Computed values

B5N2P3 (Imm2), +1% biaxial strain in the (010) plane by DFT-PBEsol → energy relative to the unstrained cell 2.918 meV/atom, mean in-plane stress, positive in tension 5.214 GPa
NiCoFe (No. 156), uniaxially strained by +3% along [0001] by DFT-PBEsol → density of states within about 0.2 eV of the Fermi level 1.200 states/eV per atom, mean Fermi velocity 2.586 10⁵ m/s, spin polarisation near the Fermi level -61.56 %, largest spin moment on one atom 2.370 μB, energy relative to the unstrained cell 9.350 meV/atom, uniaxial stress, positive in tension 9.810 GPa
VCu₃Se₂S₂ (No. 35), under biaxial strain of +2.4% in the (010) plane by DFT (r2SCAN) → longest distance from Se to its first shell of neighbours 2.430 Å, strain normal to the (010) plane -1.664 %
Al₃GaSc₂N₆ (No. 8) by DFT-PBEsol → mean distance from the Sc site to its 4 nearest neighbours 2.066 Å
Ru7Rh (Amm2) by GFN1-xTB (tight binding) → volume 14.1 Å³/atom
hcp Pd (P63/mmc) by GFN1-xTB (tight binding) → energy relative to the fcc structure 12.17 meV/atom
CdMgGeSiO₆ (No. 146), +3% (0001) biaxial strain, out-of-plane dimension fixed by mBJ → mean electron effective mass 0.38 m_e
HfMg (No. 166) by r2SCAN+SOC → density of states within about 0.2 eV of the Fermi level 0.580 states/eV per atom, mean Fermi velocity 3.840 10⁵ m/s
lithium zirconium nitride (Li₂ZrN₂) (No. 164) by GW (G0W0 from PBE) → calculated band gap 2.58 eV
Sc₂O₂Se (No. 139) by hybrid DFT (HSE06) → calculated smallest direct gap 3.150 eV
CaLi₂I₄ (No. 111) by hybrid DFT (HSE06) → calculated band gap 5.05 eV
Ni₃Pt₃Mn₂ (No. 99) by DFT-PBEsol → lattice constant a 3.755 Å, lattice constant c 7.236 Å, density 14.18 g/cm³, mean distance to the nearest neighbour 2.537 Å
Sr2ZrTiO6 (P4/mmm) by DFT (LDA) → formation energy -3.60 eV/atom
InScSi₂O₇ (No. 5) by DFT-PBEsol → calculated smallest direct gap 3.399 eV
Al₂Ga₃InN₆ (No. 8), under biaxial strain of -0.75% in the (001) plane by DFT-PBE → hole mass (harmonic mean over directions) 0.560 m_e, energy relative to the unstrained cell 1.690 meV/atom, mean in-plane stress, positive in tension -2.898 GPa
ZnAgF₃ (No. 63), P = 16 GPa by PBE0@PBE → calculated smallest direct gap 4.272 eV